compound & symmetry & case & theory & WF [eV] \\
\hline
Ti3Mo3B4 & Amm2 & (010) surface & r2SCAN & 3.82 \\